Calculated properties

Compound, Theory, O-B distance in the transition state (breaking bond) [Å], Magnitude of the transition state's imaginary frequency (rigid slab) [cm-1], Net Bader charge on the adsorbate in the transition state [e], Zero-point correction to the forward barrier [eV]
decomposition of surface-bound OBO to surface-bound BO and oxygen adatom on Mo(110), rev-vdW-DF2, 1.81, 366, -1.63, -0.04